First-principles data

crystal; symmetry; system; theory; calculated band gap [eV]
AgTi₄SnC₂; P-6m2; -; HSE; 0.00
BaPt₂Zn₂; I4/mmm; at 1 GPa; HSE; 0.00
ZnCdAt₄; P222₁; +3.6% shear strain between [010] and [001]; HSE; 2.64
Ra2LaSbO6; R-3; on the lattice of Ra2LaBiO6; HSE; 5.06